DFT results

Crystal, Symmetry, Functional, Result
K3LiZn2F9, #164, r2SCAN meta-GGA, unscreened free-carrier plasma energy ħω_p 0.92 eV; smallest principal Drude plasma energy ħω_p 0.57 eV; first (lowest) plasmon energy 1.56 eV; width of the transparent window on the high-energy side of the plasmon 8.05 eV; solar absorptivity of the opaque material 81 %; VLT (10 nm film) 97 %
Cu2BSe3, #36, r2SCAN meta-GGA, CIE 1976 lightness 45; CIELAB a* -4; CIE b* -13; CIELAB chroma 14